Simulation summary

Calculations on Y2Ga3N5 (Imm2) with r2SCAN meta-GGA yield a m_e* of 0.88 m₀.